Formula, Symmetry, System, Functional, Remark, Result
(100) BaAg4Sb2 surface, "P42/mnm, no. 136", 12.7 Å thin film, PBEsol, -, surface formation energy 0.62 J m⁻²
LaAuAl3Ga3, P4mm, -, PET-OMAD-S (machine-learned potential), -, bulk modulus B 75 GPa
Ca2ZnNSb, "P21/m, no. 11", -, HSE06, -, volume per atom 22.1 Å3/atom
Ba2CuGa3Ge4, "C222, no. 21", "In_Ga center (4-fold site), 1 out of 9", r²SCAN+rVV10, -, electronic DOS in a window of about ±0.4 eV centered on the Fermi energy 0.273 states/eV per atom
Mg2Pt5As2, "P4/mmm, no. 123", -, MS-B86bl, -, electronic DOS in a window of about ±0.4 eV centered on the Fermi energy 0.338 states/eV per atom
Ba2Se3, I41md, "(110) surface, 8.6 Å film", HISS+SOC, -, ionization energy 5.30 eV
Pt7PdGe2Si6, Pm, "neutral Pt vacancy (site 4 of 7), 32-atom cell, from the pure elements", r²SCAN+SOC, doubtful: it includes the strain energy of another functional's geometry, E_form 2.03 eV
bridgmanite (MgSiO3), "Pnma, no. 62", "Bi_Mg center, 1 out of 8", HSE06, doubtful, maximum spin magnetic moment on a single atom 0.213 μ_B
Sr2AlNbO6, "Fm-3m, no. 225", "Rh_Al center, 1 out of 4", DD-RSH-CAM, -, computed largest energy gap near the Fermi level 5.597 eV; computed E_gap (HOMO-LUMO) 5.597 eV
Ti2Pt9Pd, "P4/mmm, no. 123", "Ni_Pt center (site 2 of 4), 1 out of 18", r2SCAN, -, ΔE_sub 0.48 eV
(010) SmSeO3Cl surface, "Pnma, no. 62", 7.1 Å thin film, HSE06, -, E_vac − E_CBM 4.57 eV
Rb2As3, "Fmmm, no. 69", "neutral Cu_i center, in the rubidium-rich limit, using a cell of 30 atoms", PBEsol, -, E_form 1.10 eV
Ta3RhCo8, "P2/m, no. 10", "Nb_Ta center (next to 10 Co and 2 Rh), 1 out of 6", r2SCAN, -, ΔE_sub 0.30 eV
MgCd2STeSe, "C2/c, no. 15", -, LDA (VWN), -, computed band gap 0.00 eV
Zr3NbC4, "Cmmm, no. 65", -, HSE06, -, electronic DOS in a window of about ±0.4 eV centered on the Fermi energy 0.181 states/eV per atom
Sr4RuGaO8, "Cmmm, no. 65", -, BEEF-vdW, not the ground state, maximum spin magnetic moment on a single atom 1.931 μ_B